First-principles data

DFT-PBEsol predicts that Co$_4$NiCu [No. 156] has a B$_0$ of 224 GPa.

MACE-MPA-0 (machine-learned potential) gives tetragonal Cs₂IrCl₄I₂ [I4/mmm] (remark: doubtful: it relaxed to a cell whose proportions differ from the given one's by over 8%) a B$_0$ of 9 GPa.

DFT-r2SCAN gives chalcopyrite silver gallium selenide a B$_0$ of 58 GPa. Experiment gives it a bulk modulus of 65 GPa (chalcopyrite).

DFT-PBEsol predicts that NbNi$_2$Al [No. 123] has a B$_0$ of 194 GPa.